Simulation summary

1. reaction SiH2SiH2* → 2 SiH2* on Si-terminated C49-TiSi2(021) (axes a < c < b): harmonic transition-state theory on r2SCAN+rVV10//rev-vdW-DF2 (remark: the same calculation in rev-vdW-DF2 missed its lab check on barriers; the saddle has no imaginary mode on a rigid slab; an earlier saddle may be higher) log10 of the forward rate constant in s⁻¹ (200 °C) 4.1, log10 of the forward rate constant in s⁻¹ (300 °C) 5.7, log10 of the forward rate constant in s⁻¹ (400 °C) 6.8, log10 of the backward rate constant in s⁻¹ (300 °C, per site at unit coverages) 8.4
2. C on O's site in a stack of amorphous HfO2 and amorphous SiO2 between TiN(001) electrodes with 1.7 more O per nm², 2.1 Å from the electrode's outer plane at interface 1 (with the amorphous HfO2), at a site bonded to 2 Hf + 1 Ti, 8.6×10¹³ per cm²: PBEsol (remark: one site in one model) number of Bader electrons that the electrode gains from the defect -0.54, Bader charge of the C atom -1.52 e
3. adsorbate-free Rh (111) facet, C atom (bonded to 3 H and N; one of 6 alike) of intact adsorbed ZrCp(NMe2)3, at a coverage of 1.01/nm²: r2SCAN+rVV10 shortest bond length C-H 1.09 Å, longest bond length C-H 1.11 Å, bond length C-N 1.46 Å, height above the adsorbate-free surface's top heavy atom 2.7 Å
4. second intermediate in the aqueous cleavage of the Si-O bond of SiF3-OSi(OH)3 (a cluster model of SiO2) by OH⁻ with N(CH3)4⁺, 3 further explicit waters, etchant at 1 mol/L, its parts already together, associative path; at this point: adduct: B3LYP-D4/C-PCM Si-O distance (bond to the leaving group) 1.713 Å